Crystal, Method, E_c(Zn₀.₈₇₅Cd₀.₁₂₅S₀.₅Te₀.₅) - E_c(CdS) [eV], E_v(CdS) - E_v(Zn₀.₈₇₅Cd₀.₁₂₅S₀.₅Te₀.₅) [eV], Calculated energy gap of CdS [eV], Calculated energy gap of Zn₀.₈₇₅Cd₀.₁₂₅S₀.₅Te₀.₅ [eV]
cadmium sulfide/Zn₀.₈₇₅Cd₀.₁₂₅S₀.₅Te₀.₅ heterostructure grown on InP(001), HSE06 with spin–orbit coupling, 0.907, -1.037, 2.092, 1.962